DFT results

r2SCAN predicts that Si_Ti in a stack of (010)-oriented m-HfO2 between (001)-oriented TiN electrodes with an O excess of 3.7 nm⁻² (in the interfacial atomic layer of the electrode at interface 1, 5 N and 1 O nearest neighbours, areal density 9.4×10¹³ cm⁻²) (remark: one site in one model; not checked against measurements) has a defect formation energy at the Fermi level of the electrode, relative to Si and hcp Ti of 3.17 eV.